At the r2SCAN level, the point defect N$_{\mathrm{i}}$[0] in Mg$_3$Pt$_{12}$Ag (space group P4/mmm, tetragonal) (32-atom cell) shows a largest displacement magnitude among host-lattice atoms of 0.378 Å. At the HSE06 level, the point defect O$_{\mathrm{i}}$[0] in CsCaSbCl$_6$ (space group P312, trigonal) (27-atom cell) shows a largest displacement magnitude among host-lattice atoms of 1.314 Å. According to r2SCAN, a neutral H interstitial in Lu2Te3 (space group Fddd) (40-atom cell) has a largest displacement magnitude among host-lattice atoms of 0.336 Å. At the r2SCAN level, the point defect H$_{\mathrm{i}}$[0] in In$_6$GaP$_4$As$_3$ (space group Cm, monoclinic) (28-atom cell) shows a largest displacement magnitude among host-lattice atoms of 0.497 Å. According to r2SCAN, the point defect Cd$_{\mathrm{i}}$[0] in Cd$_7$HgS$_6$Te$_2$ (space group P3m1, trigonal) (48-atom cell) has a largest displacement magnitude among host-lattice atoms of 0.206 Å. At the HSE06 level, the point defect C$_{\mathrm{i}}$[0] in MgB$_2$C$_2$ (space group Pnnm, orthorhombic) (60-atom cell) shows a largest displacement magnitude among host-lattice atoms of 0.736 Å. At the PBEsol level, the point defect Cu$_{\mathrm{i}}$[0] in Eu$_2$O$_2$S (space group P$\bar{3}$m1, trigonal) (30-atom cell) shows a largest displacement magnitude among host-lattice atoms of 0.287 Å. According to r2SCAN, a neutral B interstitial in SrPd4Si2 (space group P42/mnm) (28-atom cell) has a largest displacement magnitude among host-lattice atoms of 0.260 Å.